First-principles data

crystal, space group, case, theory, result
intermetallic CaZn2, P6/mmm, "(0001) biaxial strain, ε = -2%", r²SCAN, calculated band gap 0.00 eV
iron cobalt silicide (FeCoSi), P-3m1, -, PBE, net spin moment 0.96 μB/atom
HAlO2, Cmc21, +0.8% biaxial strain in the (010) plane, LDA, effective mass of electrons 0.42 mₑ
Mg3PAs, Pmm2, -, PBEsol, formation enthalpy -0.55 eV per atom